Calculated properties

CCSD(T)//ωB97X-D3(BJ) predicts that the gas-phase dissociative electron attachment e⁻ + SnH3(NHtBu) → SnH3 + NHtBu⁻ (remark: not checked against measurements) has a thermodynamic threshold energy at 0 K of 2.15 eV. r²SCAN gives lithium-site iridium in ferroelectric lithium niobate a distance between Ir and its nearest neighbor O in the +6 charge state of 1.85 Å, a magnitude of the Ir displacement from its lattice site for defect charge +6 of 0.18 Å, a distance between Ir and its nearest neighbor O in the +5 charge state of 1.91 Å, a magnitude of the Ir displacement from its lattice site for defect charge +5 of 0.18 Å, a distance between Ir and its nearest neighbor O in the +4 charge state of 1.90 Å and a magnitude of the Ir displacement from its lattice site for defect charge +4 of 0.19 Å. r2SCAN+rVV10//rev-vdW-DF2 predicts that CHOH adsorbed on Mo(321) precovered with 1.2 C6H6 per nm² (1.67 nm² cell) (remark: the same calculation in rev-vdW-DF2 missed its lab check on clean surfaces; the clean surface's cell may differ in width) has a shift in adsorption energy vs. the clean surface (positive if weaker) of 0.01 eV. r2SCAN molecular dynamics predicts that the recoil ejection of AsS from the surface of GaAs(100)-(2×2), ending in As-S pairs (kick along the outward normal to the group AsS as a whole with ligands that it shared with its neighbours, which has 2 As-Ga and 2 S-Ga bonds to the surface and whose As is outermost, 1.28 nm² cell at 0 K, one trajectory after a recoil of 7.787 eV) has a maximum substrate atom displacement at the moment of AsS escape of 0.78 Å. LDA on r2SCAN+rVV10 geometries gives a shorted capacitor of polar (Pca21) Hf0.5Zr0.5O2 (001) between W(110) electrodes (8 cation planes thick, ordered alloy, at -1% biaxial strain, bcc W strained to fit the film, abrupt single-domain model, polarization counted from cubic fluorite) (remark: the same calculation in r2SCAN+rVV10 missed its lab check; includes any change in the interface's bonding) an n-type Schottky barrier for P away from the electrode relative to P toward it of -0.36 eV. GGA-PBEsol gives a single Ag adatom on graphene under 3% of biaxial tension (remark: the same calculation in r2SCAN+rVV10 missed its lab check on barriers) a surface migration energy by the hopping mechanism, easiest direction of 0.014 eV. r²SCAN predicts that one He atom captured by the N monovacancy in ditantalum nitride (Ta<sub>2</sub>N) (space group #162) (energetically most favorable N site, He adjacent to 3 Ta) has a shortest He-Ta interatomic distance of 1.92 Å and a distance from He to the nearest ideal N lattice site (vacant) of 1.07 Å. r²SCAN predicts that a silicon dangling bond backed by two Si and one Ge near the interface of HfO<sub>2</sub>/SiO<sub>2</sub> on Si<sub>0.75</sub>Ge<sub>0.25</sub>(001) biaxially strained to Si (0.4 Å into the Si0.75Ge0.25 from interface 1, the upper (001) face of Si0.75Ge0.25 against SiO2, total charge 0, reaction: Si• + NH3 → Si-NH2 + H) (remark: one path at one site in one model; the bonds that change differ from those named; the released atom ends up bonded, not free; not checked against measurements) has a formation energy of the initial state from the neutral dangling bond and gas-phase NH<sub>3</sub> of -0.77 eV and an apparent activation energy relative to the separated neutral dangling bond and gas-phase NH<sub>3</sub> of 0.64 eV. HSE predicts that Mg on Al's site next to Si on Al's site in θ-Al2O3 (space group C2/m) (charge -1, spin 1/2, on the Al site with 4 O at a mean 1.77 Å and the Al site with 6 O at a mean 1.93 Å, about C1 symmetry, nucleus: O with 1 Si at 1.77 Å and 3 Al at 1.96 to 2.03 Å, 1.77 Å from the atom with the most spin) (remark: this charge is never the stable one) has an a<sub>iso</sub>(¹⁷O) of -116 MHz, an anisotropic ¹⁷O hyperfine coupling constant b (A∥ = a + 2b) of -9.91 MHz, an e²qQ/h for ¹⁷O of -2.71 MHz, an EFG asymmetry parameter η of 0.35, a spin-up minus spin-down electron count in the atom's Voronoi cell of 0.079 electrons and a local s-channel spin population (PAW-sphere projection) of 0.012 electrons. harmonic transition-state theory on r2SCAN+rVV10//rev-vdW-DF2 predicts that the conversion of Cu(acac)2* to co-adsorbed Cu(CH<sub>3</sub>C(O)CHC(CH<sub>2</sub>)O)(acac)* and H* on Al-terminated θ-phase CuAl<sub>2</sub>(001) covered beforehand with 5.5 C<sub>2</sub>H<sub>5</sub> per nm² (1.83 nm² cell, acac: acetylacetonate) (remark: the same calculation in rev-vdW-DF2 missed its lab check on clean surfaces' barriers; the surface itself rearranges; the layer rearranges into a higher form than its reference, and a lower one may exist; an adsorbed state may be short-lived; it may split as it lands; may be too fast, as any rise to the separated fragments isn't counted) has a log10(k<sub>f</sub>/s⁻¹) at 300 °C of 1.1 and a log10(k<sub>f</sub>/s⁻¹) at 400 °C of 2.9. r²SCAN predicts that interstitial Zn in amorphous Ni<sub>50</sub>Zr<sub>50</sub> (largest-void insertion with ionic relaxation, mean of the per-site values) (remark: this method missed its lab check; a learned potential made the glass; single hops understate the barrier to diffusion) has a lowest single-hop migration barrier of 0.76 eV. LAK ΔSCF on r2SCAN geometries predicts that a metal with a share of the trapped electrons at an O vacancy holding one H (charge -1; with two electrons trapped on metals) in amorphous gallium zinc oxide with an atomic Ga:Zn ratio of 1:5 (remark: not checked against measurements; a learned potential made the glass; some sites may ionize in a larger cell; most sites are probably less stable than at charge +1) has a 1σ spread of the Ga 2p core-level binding-energy shift over 14 sites where that atom is Ga of 0.24 eV.